First-principles data

We ran LAK on r²SCAN geometries on a Zn atom (bonded to 4 O; 3.85 Å from the defect) at an O vacancy holding one H (charge -1; as H on metal; the missing O was bonded to 1 In, 1 Ga and 1 Zn; nearest metals Ga at 1.8 Å, Zn at 2.1 Å, In at 2.6 Å, Zn at 3.0 Å and Ga at 3.2 Å) in In-Ga-Zn oxide (amorphous, 1:2:1 metal atomic ratio) (remark: such values missed their lab check; a learned potential made the glass; it may ionize in a larger cell; metals trap two of the electrons, and in HSE06 such forms are almost never as stable as charge +1) and found that its quadrupole coupling C_Q of ⁶⁷Zn is 25.6 MHz.
When a Zn atom (neighbours O at 1.96, 2.07, 2.14 and 2.16 Å; H at 1.82 Å; nearest metal Zn at 2.96 Å; 1.82 Å from the defect) at two interstitial H from a split H2 (charge 0; as one H on metal and a hydroxyl; the metals nearest to either H are Zn at 1.8 Å, In at 2.0 Å, Zn at 2.5 Å, In at 2.6 Å and In at 2.6 Å) in amorphous In-Zn oxide (In:Zn = 2:1) is calculated with LAK on r²SCAN geometries (remark: such values missed their lab check; a learned potential made the glass; the sign means little, as η is near 1), the quadrupole coupling C_Q of ⁶⁷Zn is 20.8 MHz and the field-gradient asymmetry η is 0.98.